Calculations on the (100) surface of KAuS [Cmcm] (9.4 Å film) with r2SCAN+D4 yield a VBM depth below vacuum of 4.43 eV.
Calculations on LiMgP (101̄0) [P6̄2m] (22.7 Å thick) with LAK yield a VBM depth below vacuum of 4.02 eV.
With GGA-PBE, we obtain for Cs₂F₆NaSc (110) [Fm3̄m] (12.1 Å thick) a VBM depth below vacuum of 7.40 eV.
With HSE06@PBE, we obtain for the (11-20) surface of wurtzite ZnTe [P63mc] (8.5 Å film) a VBM depth below vacuum of 5.82 eV. In experiments on ZnTe (F-43m), the ionisation energy is 5.79 eV.
Calculations on KS₂Y (112̄0) [R3̄m] (6.1 Å thick) with r2SCAN+D3(BJ) yield a VBM depth below vacuum of 4.45 eV.
Calculations on rock-salt HNa (110) (6.8 Å thick) with PBE0@PBE yield a VBM depth below vacuum of 5.37 eV.
With GGA-PBEsol, we obtain for the (100) surface of Si3GeSn2 [I-4m2] (4.1 Å film, hydrogen-capped) a VBM depth below vacuum of 4.85 eV.
With PBE0@PBE, we obtain for a freestanding sheet of Bi₂Ge₂Se₅ [P3̄m1] (layer count 2) a VBM depth below vacuum of 5.84 eV.
Calculations on the (110) surface of zinc-blende AlAs [F-43m] (4.1 Å film) with PBEsol+D3 yield a VBM depth below vacuum of 5.60 eV. In the lab, AlAs (F-43m) shows an ionisation energy of 6 eV.
Calculations on the (11-20) surface of NaLuS2 [R-3m] (7.6 Å film) with r²SCAN yield a VBM depth below vacuum of 5.32 eV.
With r²SCAN, we obtain for O₃Sc₂ (0001) [P3̄m1] (16.7 Å thick) a VBM depth below vacuum of 7.22 eV.
Calculations on BeMgO₂ (112̄0) [P3m1] (7.5 Å thick) with GGA-PBE yield a VBM depth below vacuum of 5.30 eV.
Calculations on a freestanding sheet of In₂SeTe [Cm] (layer count 2) with PBE+D3(BJ) (remark: doubtful) yield a VBM depth below vacuum of 5.19 eV.
Calculations on a freestanding sheet of BiSbSe₃ [R3m] (layer count 2) with rev-vdW-DF2 (remark: doubtful) yield a VBM depth below vacuum of 5.65 eV.
With GGA-PBE, we obtain for a freestanding sheet of PbSe [Cmcm] (layer count 4) a VBM depth below vacuum of 4.41 eV.
With HSE, we obtain for a freestanding sheet of Al₂SSe [P6₃mc] (thickness 1 layer) a VBM depth below vacuum of 6.61 eV.